First-principles data

- Pt₂Zr₂Te₃Se₅ (Pm, No. 6), +1.6% uniaxial strain along [010]: rev-vdW-DF2 electronic density of states near the Fermi level (within about 0.4 eV) 0.262 states/eV per atom, energy relative to the unstrained structure 1.806 meV atom⁻¹, axial stress under uniaxial loading (tensile positive) 1.464 GPa
- BaKAs (F4̄3m, No. 216): CAM-B3LYP bulk modulus 25 GPa
- HgRb₂Cs₂Sb₂ (R3̄m, No. 166): PBEsol CBM effective mass 0.27 m_0
- wurtzite AlN (P63mc), +2.25% shear strain between [11-20] and [1-100]: HISS calculated smallest direct gap 6.763 eV, directional harmonic mean hole mass ⟨1/m_h*⟩⁻¹ 0.693 m_0, energy relative to the unstrained structure 2.313 meV atom⁻¹, shear stress τ 3.193 GPa; vs experiment: unstrained AlN (P63mc): band gap 6.02 eV (298 K, direct)